First-principles data

| Crystal | Symmetry | Functional | Density of states within about 0.2 eV of the Fermi level [states/eV per atom] |
|---|---|---|---|
| CaLaRu<sub>2</sub>Sn<sub>2</sub> | No. 99 | rev-vdW-DF2 | 0.658 |